Computed values

DFT (r2SCAN) predicts that a P interstitial defect in Mo3Si [Pm-3n] (P_PH3 = P_H2 = 1 bar, solid solution only, compounds not considered) (remark: not checked against measurements) has a log10 of the solubility in P atoms per host atom (100 °C) of -71.4, a log10 of the solubility in P atoms per host atom (400 °C) of -39.0 and a log10 of the solubility in P atoms per host atom (800 °C) of -23.8. r2SCAN+rVV10 on rescaled r2SCAN geometries gives a P interstitial defect in Ti2N [P42/mnm] (host N forced off its site and replaced there by P, exposed to 1 bar PH3 + 1 bar H2, compound formation suppressed) (remark: not checked against measurements; the lowest interstitial has a host atom off its site, which may take a high barrier to reach; in the undisturbed crystal it would dissolve less, bind to vacancies more strongly and perhaps move faster) a log10 of the solubility in P atoms per host atom (100 °C) of -4.6 and a log10 of the solubility in P atoms per host atom (400 °C) of -2.2. PBEsol on rescaled r2SCAN geometries gives a P interstitial defect in CoSi [P213] (host Si forced off its site and replaced there by P, exposed to 1 bar PH3 + 1 bar H2, compound formation suppressed) (remark: not checked against measurements) a log10 of the solubility in P atoms per host atom (100 °C) of -71.8, a log10 of the solubility in P atoms per host atom (400 °C) of -39.5 and a log10 of the solubility in P atoms per host atom (800 °C) of -24.4. PBEsol on rescaled r2SCAN geometries gives interstitial P in VSi2 [P6222] (under 1 bar of P2, if no compound forms) (remark: not checked against measurements) a log10 of the solubility in P atoms per host atom (100 °C) of -43.0, a log10 of the solubility in P atoms per host atom (400 °C) of -26.3 and a log10 of the solubility in P atoms per host atom (800 °C) of -18.5. RPBE on rescaled r2SCAN geometries predicts that interstitial P in Pt [Fm-3m] (under 1 bar each of PH3 and H2, if no compound forms) (remark: not checked against measurements; run without spin, though r2SCAN would give the crystal moments) has a log10 of the solubility in P atoms per host atom (100 °C) of -6.5 and a log10 of the solubility in P atoms per host atom (400 °C) of -3.5. RPBE on rescaled r2SCAN geometries predicts that a P interstitial defect in TiSi2 [Cmcm] (P kicks out one Si and occupies its site, P2 partial pressure of 1 bar, neglecting compound formation) (remark: not checked against measurements; the lowest interstitial has a host atom off its site, which may take a high barrier to reach; in the undisturbed crystal it would dissolve less, bind to vacancies more strongly and perhaps move faster) has a log10 of the solubility in P atoms per host atom (100 °C) of -52.9, a log10 of the solubility in P atoms per host atom (400 °C) of -31.3 and a log10 of the solubility in P atoms per host atom (800 °C) of -21.2. r2SCAN+rVV10 on rescaled r2SCAN geometries predicts that a P interstitial defect in ZrN [Fm-3m] (P kicks out one N and occupies its site, P2 partial pressure of 1 bar, neglecting compound formation) (remark: not checked against measurements) has a log10 of the solubility in P atoms per host atom (100 °C) of -67.5, a log10 of the solubility in P atoms per host atom (400 °C) of -39.4 and a log10 of the solubility in P atoms per host atom (800 °C) of -26.4. PBEsol on rescaled r2SCAN geometries gives a P interstitial defect in NiSi [Pnma] (host Si forced off its site and replaced there by P, exposed to 1 bar PH3 + 1 bar H2, compound formation suppressed) (remark: not checked against measurements; the lowest interstitial has a host atom off its site, which may take a high barrier to reach; in the undisturbed crystal it would dissolve less, bind to vacancies much more strongly and perhaps move faster) a log10 of the solubility in P atoms per host atom (100 °C) of -32.5, a log10 of the solubility in P atoms per host atom (400 °C) of -17.6 and a log10 of the solubility in P atoms per host atom (800 °C) of -10.5.